1. Ti2MoAl5 intermetallic [#139]: PET-OMAD-S (machine-learned potential) elastic constant C44 108.4 GPa, VRH Poisson's ratio 0.362